Computed values

The removal of one surface atom as RuI4(g) on I/Ru(0001) with 11.9 I atoms nm⁻² adsorbed on the originally clean surface (0.76 nm² cell) was studied in RPBE//r2SCAN+rVV10 (remark: not checked against measurements; a rebuilt layer, which a real surface needn't reach; an upper bound), where its removal energy of the most easily removed site found, with surface species providing any ligands equals -1.54 eV.

The removal of one surface atom as H2O(g) on reconstructed (101) surface of α-cristobalite SiO₂ with NH₂, with 2.5 HCl per nm² adsorbed (1.63 nm² cell) was studied in rev-vdW-DF2//r2SCAN+rVV10 (remark: not checked against measurements; an upper bound; the surface is metastable, as it has a lower form), where its removal energy of the most easily removed site found, with surface species providing any ligands equals 2.55 eV.

Within HSE06//r2SCAN+rVV10, the removal of one surface atom as SiF2(g) on Si(111), with one F on each top Si atom, after adsorbing 1.7 F per nm² (1.15 nm² cell) (remark: not checked against measurements; a rebuilt layer, which a real surface needn't reach; an upper bound) is found to have a removal energy of the most easily removed site found, with surface species providing any ligands of 2.28 eV.

The removal of one surface atom as H2O(g) on initially adsorbate-free hexagonal La₂O₃(0001) bearing 11.6 adsorbed HCl per nm² (1.20 nm² cell) was studied in r2SCAN+rVV10 (remark: not checked against measurements; a rebuilt layer, which a real surface needn't reach; an upper bound), where its removal energy of the most easily removed site found, with surface species providing any ligands equals 1.39 eV.